{"formula": "bare Al(111)", "case": "band of the symmetric Si-C stretch of CH3 bonded to Si (one mode per cell) at the reacting site after the step SiMe3(NMe2) → SiMe3* + NMe2*, 1.1 nm² cell", "xc": "r²SCAN+rVV10", "remark": "the product may have lower forms", "avg. bond length (stretching bonds) [angstrom]": 1.884, "bond-parallel Cartesian force constant k_∥ between the two bonded atoms [eV/Å²]": 13.3}